First-principles data

| compound | system | method | remark | result |
|---|---|---|---|---|
| amorphous SiO2 slab with an areal density of 4.1 OH per nm² | etch step (*O)SiF3 + HCl(g) + H2O(g) → *OH + H2O(g) + SiClF3(g) (HCl breaking the last Si-O back bond, with H2O as the proton's relay; once the site has reacted with 2 HF), at a site where one Si atom starts bonded to F at 1.56, F at 1.57, F at 1.57, O at 1.60 Å, 1.45 nm² cell | ωB97M-V//r2SCAN+rVV10 | r2SCAN+rVV10 missed its lab check on barriers; one patch of a glass that a learned potential made; one site of one small amorphous model; the surface is metastable, as it has a lower form | E(TS) − E(adsorbed state) 0.95 eV; energy of the transition state relative to the isolated reactants 0.06 eV; reverse reaction barrier with the products still adsorbed 0.38 eV; maximum energy climb along the path through desorption, from any state to a later one 1.27 eV |
| hydroxylated wurtzite ZnO(0001), with 5.6 bridging OH per nm² | reaction O-H* + O-Zn(OH)* → (O)2Zn* + H2O (condensation; following O-H* + ZnMe2 → O-ZnMe* + CH4 and then O-ZnMe* + H2O → O-Zn(OH)* + CH4; the grafted Zn is bonded to one O and one OH of the surface), 1.08 nm² cell | RPBE//r2SCAN+rVV10 | not checked against measurements; may be largely strain; the polar slab has an unscreened field | activation energy E_a 0.93 eV; reverse activation barrier measured from the adsorbed final state -0.03 eV; overall barrier height, largest energy difference between any state and a later, higher one, counting desorption 1.54 eV |
| bare monoclinic HfO2(001) | etch step PF3(g) → F (on 2 Hf) + PF2 (on 1 Hf and 1 O), with the surface's Hf-O parted (PF3 breaking its P-F bond), 1.06 nm² cell | RPBE//r2SCAN+rVV10 | not checked against measurements; the surface is metastable, as it has a lower form | E(TS) − E(adsorbed state) 0.15 eV; energy of the transition state relative to the isolated reactants 0.30 eV; activation barrier in the reverse direction 2.19 eV; largest cumulative energy rise between any state and a later one on the reaction pathway 0.30 eV |
| β-Si3N4(0001) with 6.0 NH2 and 6.0 NH per nm² | reaction N-H* + HfCl4 → N-HfCl3* + HCl (first ligand exchange), 1.50 nm² cell | rev-vdW-DF2//r2SCAN+rVV10 | r2SCAN+rVV10 missed its lab check on barriers; a higher saddle may lie on the way; a lower path may exist | barrier height referenced to the adsorbed state 0.92 eV |
| Si(111) with one F bonded to every outermost Si atom | etch step ClF(g) → Cl (on the site's own Si) + F (on the site's own Si), with the surface's Si-Si (the named bond) and Si-F parted, and Si-F formed (the first reaction of ClF near the Si-Si back bond of (*Si)3SiF), 1.15 nm² cell | r2SCAN+rVV10 | this method missed its lab check on barriers; another bond may react more easily | E(TS) − E(adsorbed state) 0.47 eV; energy of the transition state relative to the isolated reactants 0.29 eV; activation barrier in the reverse direction 4.30 eV; largest cumulative energy rise between any state and a later one on the reaction pathway 0.47 eV |
| clean InAs(110) surface | etch step (*As)2(*AsF)InF → the surface without it + InF(g) (InF leaving; once the site has reacted with 1 F2), 1.57 nm² cell | RPBE//r2SCAN+rVV10 | not checked against measurements; a higher saddle may lie on the way; a spin crossing wasn't calculated; it's only for a move to another site; its electronic state is in doubt; the saddle may be that of another motion | energy barrier 1.47 eV; reverse reaction barrier with the products still adsorbed 1.20 eV |
| chlorine-terminated germanium (111) with one Ge-Cl bond per top-layer atom | etch step F(g) → F (on the site's own Ge), with none of the surface's bonds parted (the first reaction of F• near the Ge-Ge back bond of (*Ge)3GeCl), 1.25 nm² cell | RPBE//r2SCAN+rVV10 | r2SCAN+rVV10 missed its lab check on barriers; a barrierless path may exist; a state is metallic, and so sensitive to the k-mesh; another bond may react more easily; semilocal DFT tends to lower or remove radicals' barriers; the etchant has already bound at the start; the saddle may be that of another motion | barrier height above the first point on the reaction path 0.09 eV; E(TS) − E(separated reactants) -2.21 eV |
| otherwise H-covered diamond(001)-2×1 | reaction H(g) + SiH3* → SiH2* + H2(g) (abstraction by a radical) at a surface C atom, a neighbouring C bears H, 1.01 nm² cell | r2SCAN+rVV10 | this method missed its lab check on barriers; no saddle was found | activation energy relative to the initial point of the path 0.00 eV; overall barrier height, largest energy difference between any state and a later, higher one, counting desorption 0.04 eV |